r2SCAN+rVV10 predicts that the Wulff shape of antipolar orthorhombic (Pbca) Hf0.5Zr0.5O2 (long axis a, with water at a chemical potential of -1.0 eV from a free molecule's energy at 0 K, built from the faces (001), (010), (011), (100), (201), (210), (211)) (remark: not checked against measurements) has a percentage of surface area on (211) facets of 26 %, a percentage of surface area on (100) facets of 8 %, a percentage of surface area on (001) facets of 12 %, a percentage of surface area on (010) facets of 6 %, a percentage of surface area on (011) facets of 11 % and a percentage of surface area on (201) facets of 8 %.